Simulation summary

[r2SCAN meta-GGA] a-InGaZnO4, O atom (bonded to 3 In and 1 Ga; 3.86 Å from the defect) at interstitial H (charge +1; as a hydroxyl; nearest metals Ga at 2.5 Å, In at 2.7 Å, In at 2.8 Å, Ga at 3.1 Å and In at 3.1 Å) (remark: not checked against measurements; a learned potential made the glass; without the cell's charged background, about 0.2 eV higher per unit of positive charge; with the core hole its sign may differ): O 1s binding energy shift without final-state effects, relative to the O average in the defect-free film = 0.08 eV, initial-state oxygen 1s core-electron binding energy minus that of the same atom without the defect = 0.01 eV